Simulation summary

formula & symmetry & case & method & result \\
\hline
Ge2HfSiN4O2 & P1 & -1% [010] uniaxial strain & HSE06@PBE & theoretical band gap 4.33 eV \\
ordered CuIn0.5Al0.5Se2 & I-4 & +3% axial strain along [100] at fixed cross-section & PET-OMat-S (machine-learned potential) & energy relative to the unstrained cell 5.021 meV/atom; uniaxial stress, positive in tension 2.217 GPa \\